First-principles data

[r2SCAN] CrPt3Cu2 (Cmmm, #65): atomic volume = 14 Å³ per atom
[r2SCAN+rVV10] KLi2YI6 (R3): atomic volume = 37 Å³ per atom
[r2SCAN] InCrS2 (Cm, #8): atomic volume = 22 Å³ per atom
[r2SCAN] Ca3Au3Al (C2/m, #12): atomic volume = 24 Å³ per atom
[r2SCAN] TlInCr2O8 (C2/m, #12): atomic volume = 16 Å³ per atom
[r2SCAN] La2NiIr3 (R-3m): atomic volume = 18 Å³ per atom
[r2SCAN] CaBiTeO6 (P-31c, #163): atomic volume = 14 Å³ per atom
[r2SCAN+rVV10] BaSr2PbI8 (P2/m, #10): atomic volume = 47 Å³ per atom
[r2SCAN+rVV10] C26H18I2N2Pd (P-1): atomic volume = 11 Å³ per atom
[r2SCAN] Cs3Ag(PO4)2 (C2/m, #12): atomic volume = 20 Å³ per atom
[r2SCAN] EuSc2Se4 (Pnma): atomic volume = 24 Å³ per atom
[r2SCAN] SrCa2RhIn (P4/mmm, #123): atomic volume = 31 Å³ per atom